DFT results

Crystal  System  Functional  Remark  Unit-cell edge length a [angstrom]  Lattice constant c [angstrom]
layered hexagonal Al0.75Sc0.25N co-doped with 8.33 cat% Mg and 8.33 cat% Zr, held flat  stress-free, one quasi-random Al28Sc12Zr4Mg4N48 cell  r2SCAN  not checked against measurements  3.462  4.341